Ba2Pd3ZnGe4 in P-4m2 / DFT-r2SCAN / abs. cross section per particle volume (small sphere in water, 400–700 nm): 28 μm²/μm³ / abs. cross section per particle volume (small sphere in water, 700–1350 nm): 6.2 μm²/μm³
LuMoO4Cl in P-1 / GW (G₀W₀@r2SCAN) / theoretical minimum vertical gap between the valence and conduction bands: 5.77 eV / quasiparticle renormalization factor Z at the VBM: 0.78 / quasiparticle renormalization factor Z at the CBM: 0.79 / theoretical band gap in the presence of spin-orbit coupling: 5.63 eV / theoretical smallest same-k valence-to-conduction gap with SOC: 5.76 eV
tetragonal Cu2MgSnSe4 in P-42m / DFT-r2SCAN / abs. cross section per particle volume (small sphere in water, 400–700 nm): 7.6 μm²/μm³ / abs. cross section per particle volume (small sphere in water, 700–1350 nm): 5.2 μm²/μm³
CuGaAl in F-43m / DFT-r2SCAN / imaginary dielectric function ε2 (interband only) at 0.5 eV: 46 / imaginary dielectric function ε2 (interband only) at 0.75 eV: 14 / imaginary dielectric function ε2 (interband only) at 1 eV: 5.0 / imaginary dielectric function ε2 (interband only) at 1.25 eV: 3.7 / imaginary dielectric function ε2 (interband only) at 1.5 eV: 5.4 / imaginary dielectric function ε2 (interband only) at 2 eV: 8.4